First-principles data

formula; symmetry; system; theory; remark; result
TaHfSe2Te2; C2/m, #12; free-standing 2D crystal, 1 layer; r2SCAN+D3(BJ); doubtful; mean density of states in a window of roughly ±0.2 eV centred on E_F 0.479 states/eV per atom
La2AuGe; Fm-3m; (110) surface, 5.3 Å film; DFT-r2SCAN; doubtful; mean density of states in a window of roughly ±0.2 eV centred on E_F 1.073 states/eV per atom
indium telluride In3Te; Pnma, #62; (110) surface, 8.8 Å film; OFR2; doubtful; mean density of states in a window of roughly ±0.2 eV centred on E_F 0.232 states/eV per atom
Ca2LaZn2Ga2; R-3m; (11-20) surface, 6.6 Å film; r2SCAN+D3(BJ); -; mean density of states in a window of roughly ±0.2 eV centred on E_F 0.833 states/eV per atom
Zr6N2O; Pnnm; (001) surface, 14.6 Å film; vdW-DF2; -; mean density of states in a window of roughly ±0.2 eV centred on E_F 0.705 states/eV per atom
intermetallic Mg3Y3Zn2Al(10-10); P-62m, #189; 19.7 Å film; r2SCAN+SOC; -; mean density of states in a window of roughly ±0.2 eV centred on E_F 0.706 states/eV per atom
calcium yttrium zirconium nitride Ca3YZr2N6; C2/m, #12; (010) surface, 5.0 Å film; MVS; -; mean density of states in a window of roughly ±0.2 eV centred on E_F 0.604 states/eV per atom
MgAgCu2; I-4m2; (100) surface, 7.7 Å film; MGGAC; doubtful; mean density of states in a window of roughly ±0.2 eV centred on E_F 0.305 states/eV per atom
intermetallic PtSn2(010); P2_1/c, #14; 9.9 Å film; DFT-r2SCAN; doubtful; mean density of states in a window of roughly ±0.2 eV centred on E_F 0.458 states/eV per atom
intermetallic Sc3FeGa3Sn2(10-10); P-62m, #189; 18.0 Å film; BEEF-vdW; -; mean density of states in a window of roughly ±0.2 eV centred on E_F 0.486 states/eV per atom
intermetallic ZrTi4(101); I4/m, #87; 10.5 Å film; DFT-r2SCAN; -; mean density of states in a window of roughly ±0.2 eV centred on E_F 1.412 states/eV per atom
scandium zirconium nitride Sc3Zr2N4; R-3m, #166; (10-11) surface, 8.3 Å film; HISS; -; mean density of states in a window of roughly ±0.2 eV centred on E_F 0.456 states/eV per atom
indium antimonide In3Sb2; P-3m1, #164; (10-10) surface, 4.2 Å film; DFT-HSE06; doubtful; mean density of states in a window of roughly ±0.2 eV centred on E_F 0.602 states/eV per atom
barium iridium arsenide BaIr2As2; I4/mmm, #139; -; optB88-vdW; -; mean density of states in a window of roughly ±0.2 eV centred on E_F 0.545 states/eV per atom
intermetallic V3Cr5(110); P4/mmm, #123; 8.1 Å film; DFT-r2SCAN; -; mean density of states in a window of roughly ±0.2 eV centred on E_F 0.863 states/eV per atom
intermetallic MoRh2(001); Pnma, #62; 8.2 Å film; BEEF-vdW; -; mean density of states in a window of roughly ±0.2 eV centred on E_F 0.836 states/eV per atom
intermetallic Hf2TiGa2(100); P4/mbm, #127; 3.5 Å film; DFT-HSE06; -; "mean density of states in a window of roughly ±0.2 eV centred on E_F 0.610 states/eV per atom; spin polarisation in the vicinity of the Fermi level -15.96 %; maximum spin magnetic moment on a single atom 1.609 Bohr magnetons"
intermetallic LaPtPdGa2(100); P4/nmm, #129; 8.6 Å film; HSE12s; -; mean density of states in a window of roughly ±0.2 eV centred on E_F 0.546 states/eV per atom
titanium ruthenium germanide Ti4Ru5Ge; P4/mmm, #123; (101) surface, 9.0 Å film; rev-vdW-DF2; -; mean density of states in a window of roughly ±0.2 eV centred on E_F 0.517 states/eV per atom
intermetallic YNiIn(10-10); P-62m, #189; 12.7 Å film; r2SCAN+rVV10; -; mean density of states in a window of roughly ±0.2 eV centred on E_F 0.810 states/eV per atom
intermetallic Sc5PdGa4(101); P4/mmm, #123; 13.0 Å film; SG4; -; mean density of states in a window of roughly ±0.2 eV centred on E_F 0.670 states/eV per atom
tantalum manganese boride TaMn2B4; Immm, #71; (010) surface, 7.8 Å film; DFT-HSE06; -; "mean density of states in a window of roughly ±0.2 eV centred on E_F 0.246 states/eV per atom; spin polarisation in the vicinity of the Fermi level 1.98 %; maximum spin magnetic moment on a single atom 3.474 Bohr magnetons"
marcasite-type ruthenium dinitride(001); -; 4.0 Å film; DFT-r2SCAN; -; mean density of states in a window of roughly ±0.2 eV centred on E_F 0.476 states/eV per atom
ZrTi5C6; C2/m; (010) surface, 13.9 Å film; DFT-HSE06; -; mean density of states in a window of roughly ±0.2 eV centred on E_F 0.206 states/eV per atom
intermetallic LaSc5Rh4(110); P4/mmm, #123; 9.1 Å film; DFT-PBEsol; -; mean density of states in a window of roughly ±0.2 eV centred on E_F 0.815 states/eV per atom
strontium calcium indium nitride SrCaInN; Cmcm, #63; (001) surface, 7.4 Å film; DFT-PBEsol; -; mean density of states in a window of roughly ±0.2 eV centred on E_F 0.489 states/eV per atom
TiNb2Ru3; P4/mmm; (101) surface, 11.6 Å film; DFT-r2SCAN; -; mean density of states in a window of roughly ±0.2 eV centred on E_F 0.607 states/eV per atom
intermetallic Y5CuGa4; P4/mmm, #123; -; r2SCAN+SOC; -; mean density of states in a window of roughly ±0.2 eV centred on E_F 0.571 states/eV per atom
Sr4Sb2N; -; (100) slab, about 10 Å thick (on the ordered crystal's own axes), with Bi for the outermost Sb; DFT-r2SCAN; -; mean density of states in a window of roughly ±0.2 eV centred on E_F 0.999 states/eV per atom
scandium silver carbide Sc2Ag2C; R-3m, #166; (11-20) surface, 9.7 Å film; DFT-r2SCAN; -; mean density of states in a window of roughly ±0.2 eV centred on E_F 0.477 states/eV per atom
intermetallic Ca2LaIr(001); Pnma, #62; 9.8 Å film; SCAN+rVV10; -; mean density of states in a window of roughly ±0.2 eV centred on E_F 0.723 states/eV per atom
intermetallic Sc3Ga; Pm-3m, #221; -; DFT-HSE06; -; "mean density of states in a window of roughly ±0.2 eV centred on E_F 1.290 states/eV per atom; average band velocity magnitude at E_F 2.905 10⁵ m/s"